Calculated properties

Bi5Sb7 (Cm) | r²SCAN+rVV10 | density of states at the Fermi energy: 0.016 per eV per atom
LaAg6Al6 (Immm) | r2SCAN | volume per atom: 17.9 Å³/atom
Cu3Au4Zn2 (C2/m) | r2SCAN | ħω_p: 7.57 eV | rms band velocity at the Fermi level: 11.6 ×10⁵ m/s | λ × ρ_0: 10.3 ×10⁻¹⁶ Ω m² | minimum unscreened plasma frequency: 6.85 eV | maximum plasma energy ħω_p: 8.14 eV | figure of merit ρλ along the optimal transport axis: 8.99 ×10⁻¹⁶ Ω m²
In5Sn7 (Pmm2) | r2SCAN | volume-specific absorption cross-section σ_abs/V of a small sphere in H₂O (400–700 nm): 3.8 μm²/μm³ | volume-specific absorption cross-section σ_abs/V of a small sphere in H₂O (700–1350 nm): 1.1 μm²/μm³
AgIn5Te8 (F-43m) | r²SCAN+rVV10 | Im ε_inter at ħω = 3 eV: 14 | Im ε_inter at ħω = 5 eV: 12
C4H5CdN3O6 (P21/c) | r²SCAN+rVV10 | Cd 4d orbital occupancy per atom: 10 | cadmium 4d band centre (filled states only, valence band top at zero): -5.57 eV | C 2p orbital occupancy per atom: 2.1 | carbon 2p band centre (filled states only, valence band top at zero): -5.82 eV | O 2p orbital occupancy per atom: 4.9 | oxygen 2p band centre (filled states only, valence band top at zero): -2.87 eV
RuAuSb6 (C2/m), 99Ru Mössbauer resonance | r²SCAN+rVV10 | Ru isomer shift δ (vs. Ru metal): -0.48 mm/s | Ru quadrupole interaction eQV_zz: 0.17 mm/s | V_zz at the Ru nucleus: 2.22 ×10²¹ V/m² | η_Q(Ru): 0.48
C9H11Cl2NO2 (C2/m) | r²SCAN+rVV10 | electron effective mass m*: 6.80 m_0
ordered Ba0.5Sr0.5AgSeF (P4mm) | r2SCAN | V_zz at the Ag nucleus: 1.43 ×10²¹ V/m² | η_Q(Ag): 0.80 | V_zz at the Ba nucleus: 1.29 ×10²¹ V/m² | η_Q(Ba): 0.00 | Ba quadrupolar coupling magnitude: 7.34 MHz | highest NQR transition frequency for Ba: 3.67 MHz
Gd4O4Se3 (Amm2) | r2SCAN | electron effective mass m*: 0.24 m_0
Sr2Pd3ZnAs4 (P-4m2) | r2SCAN | nearest-neighbour Pd–As distance: 2.53 Å | nearest-neighbour Zn–As distance: 2.62 Å | nearest-neighbour Sr–As distance: 3.35 Å
K8TiP4 (Fd-3m) | r²SCAN+rVV10 | K 3p orbital occupancy per atom: 6.0 | potassium 3p band centre (filled states only, valence band top at zero): -14.67 eV | Ti 3d orbital occupancy per atom: 2.7 | titanium 3d band centre (filled states only, valence band top at zero): -1.20 eV | P 3p orbital occupancy per atom: 4.6 | phosphorus 3p band centre (filled states only, valence band top at zero): -0.94 eV
C30H22N6 (P-1) | r²SCAN+rVV10 shifted to the HSE06 gap | computed absorption onset relative to the band gap: 0.00 eV | threshold energy for direct absorption of 10 per micrometer: 1.68 eV | optical absorption coefficient for vertical transitions at a wavelength of 589 nm: 0.00 per μm | maximum theoretical PV efficiency for a 0.5-micrometer-thick absorber (direct absorption only): 18.1 %
Ca2PtO4 (Cmmm) | HSE06 | computed band-gap energy: 3.10 eV
Pt5GeSb (P4/mmm) | r2SCAN | Sb 5s orbital occupancy per atom: 1.7 | occupied Sb 5s band centre relative to E_F: -10.50 eV | Sb 5p orbital occupancy per atom: 3.1 | occupied Sb 5p band centre relative to E_F: -5.84 eV
AuInSnS3 (Cmcm) | r2SCAN | second-order elastic constant C44: 15.0 GPa | second-order elastic constant C55: 25.8 GPa | second-order elastic constant C66: 24.9 GPa
KTlSiF6 (P312) | HSE06 | computed band-gap energy: 6.74 eV
ordered ScPt2Ga0.5Al0.5 (P-3m1) | r2SCAN | Ga quadrupolar coupling magnitude: 36.9 MHz | highest NQR transition frequency for Ga: 18.5 MHz | V_zz at the Al nucleus: 3.21 ×10²¹ V/m² | η_Q(Al): 0.00 | Al quadrupolar coupling magnitude: 11.4 MHz | highest NQR transition frequency for Al: 3.42 MHz
CaVAsO6 (P-31c) | r2SCAN | E_form: -2.31 eV per atom
Mg6NiBi2 (P-62m) | r2SCAN | Im ε_inter at ħω = 0.5 eV: 2.4 | Im ε_inter at ħω = 0.75 eV: 4.5 | Im ε_inter at ħω = 1 eV: 8.2 | Im ε_inter at ħω = 1.25 eV: 22 | Im ε_inter at ħω = 1.5 eV: 29 | Im ε_inter at ħω = 2 eV: 32
Ba3YBi2O9 (P-3m1) | r2SCAN | second-order elastic constant C11: 217 GPa | second-order elastic constant C12: 73.5 GPa | second-order elastic constant C13: 83.1 GPa | second-order elastic constant C33: 203 GPa | second-order elastic constant C44: 80.0 GPa | second-order elastic constant C14: -14.2 GPa
Sc5Hf3 (Pmm2) | r2SCAN | Hf–Hf nearest-neighbor distance: 3.15 Å | nearest-neighbour Sc–Hf distance: 3.15 Å | Sc–Sc nearest-neighbor distance: 3.19 Å
La2Rh8As (Amm2) | r2SCAN | reflectance at a wavelength of 450 nm: 57 % | reflectance at a wavelength of 550 nm: 60 % | reflectance at a wavelength of 633 nm: 65 % | reflectance at a wavelength of 650 nm: 66 %
TiF4 (C2/c) | r²SCAN+rVV10 | second-order elastic constant C44: 19.1 GPa | second-order elastic constant C55: 19.3 GPa | second-order elastic constant C66: 7.6 GPa | second-order elastic constant C15: -8.1 GPa | second-order elastic constant C25: 0.4 GPa | second-order elastic constant C35: -13.2 GPa